PET-OMAD-S (machine-learned potential) predicts that Hf2As (P-62m, #189) has a lowest optical phonon at the zone centre (negative if imaginary) of 61.08 cm⁻¹.
DFT-LDA predicts that TiSiO4 (001) (P-421m, #113) (slab thickness = 5.7 Å) has an electron affinity of 5.23 eV.
SG4 predicts that a neutral Y-on-Mg antisite (YMg) in Mg3Y3PdAuCu (P3, #143) (27 atoms/cell) has a density of states within about 0.4 eV of the Fermi level of 0.781 states/eV per atom.
HSE06 hybrid DFT gives Zn4SSe2Te (Cm) a calculated widest gap near the Fermi level of 2.065 eV and a calculated gap between filled and empty levels of 2.065 eV.
HSE12s predicts that a Ge dopant on a B site (GeB) in Mg3BN3 (P4/mmm, #123) (sublattice concentration 1/8) has a calculated widest gap near the Fermi level of 1.263 eV, a calculated gap between filled and empty levels of 0.000 eV and a largest spin moment on one atom of 0.210 μB.
HISS predicts that ordered Cd0.5Hg0.5Te (I-42d, #122) has a calculated band gap of 1.00 eV.
PET-OMAD-S (machine-learned potential) gives KCNSe (Pbcm, #57) a formation energy of -0.29 eV/atom.
PET-MAD-S 1.6 (machine-learned potential) predicts that an In dopant on a Ga site (InGa) in Ga4GeSb2Te (I-42m, #121) (sublattice concentration 1/16) has a substitution energy of 0.13 eV.
r2SCAN meta-GGA gives La10Co2InSn (I4/mmm) a density of 6.945 g/cm³, a mean distance to the nearest neighbour of 3.131 Å, a lattice constant a of 7.073 Å, a lattice constant c of 16.64 Å, a mean distance from Sn to its 12 nearest neighbours of 3.556 Å and a mean distance from In to its 12 nearest neighbours of 3.572 Å.
r2SCAN meta-GGA predicts that a neutral Cu vacancy (VCu) in Nb2Co3Cu (R-3m, #166) (24 atoms/cell) has a spin polarisation near the Fermi level of -1.63 % and a largest spin moment on one atom of 1.749 μB.
r2SCAN meta-GGA gives InAl4N4As (I-4, #82) a volume of 13.3 Å³/atom.
HSE06 hybrid DFT predicts that a (0001) film of MnIr2Al4 (about 13 Å thick (on the ordered crystal's own axes), with Ga for the outermost Al) has a density of states within about 0.2 eV of the Fermi level of 0.303 states/eV per atom, a spin polarisation near the Fermi level of -41.32 % and a largest spin moment on one atom of 3.892 μB.
HSE06 hybrid DFT gives a neutral Mo vacancy (VMo) (site 3 of 3) in WMo3S6Te2 (Pm, #6) (24 atoms per supercell, pure elements as reference) (remark: doubtful: it includes the strain energy of another functional's geometry) a formation energy of 5.65 eV.
r2SCAN meta-GGA predicts that a neutral Tl vacancy (VTl) in TlGaO2 (Ima2, #46) (32 atoms/cell) has a calculated widest gap near the Fermi level of 2.705 eV and a calculated gap between filled and empty levels of 0.000 eV.
GGA-PBEsol gives a neutral La vacancy (VLa) in LaPd4Ag2 (I4/mmm, #139) (28 atoms/cell) (remark: doubtful: the average over energy may be far from the value at the Fermi level itself, and can even change the other way) a density of states within about 0.4 eV of the Fermi level of 0.517 states/eV per atom.
vdW-DF-cx predicts that the (11-20) surface of SrVZnF6 (P312) (10.8 Å film) (remark: doubtful: it includes the strain energy of another functional's geometry) has a surface energy of 0.84 J/m2.
HSE06 hybrid DFT gives Si substituting for Ga in LaPt4CuGa2 (R-3m) (1 in 8) a substitution energy of -0.10 eV.
GGA-PBEsol predicts that a neutral La vacancy (VLa) (site 1 of 2) in La3FeAl2O9 (P-3m1, #164) (45 atoms/cell) has a net spin moment of the cell of 6 μB and a largest spin moment on one atom of 1.593 μB.
mBEEF predicts that CuAu-I-type PtMn has a density of states within about 0.4 eV of the Fermi level of 0.395 states/eV per atom and a largest spin moment on one atom of 3.953 μB. As measured, it has an ordered moment of 4.3 μB (for Mn, atomically ordered).
GGA-PBEsol predicts that the (010) surface of HfZr2TiN2 (Amm2) (7.6 Å film) has a mean distance to the nearest neighbour of 2.148 Å, a distance between the film's outermost nuclei of 6.569 Å and a shortest distance between two atoms of 2.100 Å.
TM gives LaInPo2 (110) (Amm2, #38) (slab thickness = 9.7 Å) an ionization energy of 3.65 eV.
HSE06 hybrid DFT gives a vanadium dopant on a Si site (10-fold site) in Nb5Si3 (Fmmm, #69) (sublattice concentration 1/12) a substitution energy of 3.16 eV.
HSE06 hybrid DFT predicts that MnFeCu4Ga6 (I4/mmm, #139) (remark: doubtful: it includes the strain energy of another functional's geometry) has an energy of mixing from FeCu2Ga3 and MnCu2Ga3 in the P4/mmm structure of 16.85 meV/atom.
r²SCAN0 predicts that chalcopyrite-type ZnGeP2 has a calculated widest gap near the Fermi level of 2.752 eV and a calculated gap between filled and empty levels of 2.752 eV. Experiment gives it a band gap of 2.2 eV.
N12 predicts that PtSeTe (P-3m1, #164) has a density of states within about 0.4 eV of the Fermi level of 0.363 states/eV per atom.
GAM predicts that the (100) surface of Y2Co2Ga (Cmmm) (7.4 Å film) has a net magnetic moment of 0.35 μB/atom.
HSE06+D3 gives a sheet of ScSiTe3 (P-31m) (2 layers) a cleavage energy of 0.21 J/m2.
GGA-PBEsol predicts that a Sn dopant on a Mg site (SnMg) (next to 4 In and 8 Mg) in ordered Mg3In0.5Al0.5 (P4/mmm, #123) (sublattice concentration 1/24) has a density of states within about 0.4 eV of the Fermi level of 0.419 states/eV per atom.
r²SCAN+rVV10 gives a neutral Br vacancy in a sheet of LuH2Br (32-atom cell) an electron affinity of 3.50 eV.
GGA-PBEsol gives AuZnGe (F-43m, #216) a formation energy of -0.09 eV/atom.
MACE-MPA-0 (machine-learned potential) gives a Se dopant on a Cu site (SeCu) in wurtz-stannite Cu2CdSiS4 (sublattice concentration 1/8) a substitution energy of 1.80 eV.
r²SCAN+SOC predicts that a Hf dopant on a Ta site (HfTa) in Ta2CoAl3 (R-3m, #166) (sublattice concentration 1/8) has a density of states within about 0.4 eV of the Fermi level of 0.713 states/eV per atom.